DFT results

At the MACE-MPA-0 (machine-learned potential) level, monoclinic NbO10TaV2 [Pm, no. 6] (-1% strain applied along the [010] axis) shows an energy relative to the unstrained cell of 0.757 meV/atom and a uniaxial stress, positive in tension of -1.780 GPa.
According to DFT (PBEsol), trigonal Cu6S5Se [P3m1, no. 156] has a formation energy of -0.22 eV per atom.